Computed values

a-In–Ga–Zn–O with cation ratio In:Ga:Zn = 5:1:6, O atom (bonded to 3 In and 1 Zn at 1.93 to 2.41 Å), defect-free, quenched sample 4; r2SCAN with semicore states (remark: such values missed their lab check; a learned potential made the glass; the sign means little, as η is near 1); quadrupole coupling C_Q of ¹⁷O -2.25 MHz